DFT results

(0001) face of wurtzite-structure ZnO after hydroxylation, carrying 5.6 OH bridges per nm², Cl atom (bonded to 2 Zn of the surface) of reacted TaCl5 (split into Cl4Ta (on O and Zn) and Cl (on Zn)), surface coverage 0.92 nm⁻² by HSE06 ΔSCF on r²SCAN+rVV10 geometries (remark: its lab check passed, but had no case like this; the slab has an unscreened polarization field; the slab's own field lowers the top's lines by roughly 0.2 eV against the substrate's; other products may be lower) -> core-level Cl 2p3/2 binding energy (from the vacuum level of the adsorbate-free surface, calibrated to one measured line) 201.41 eV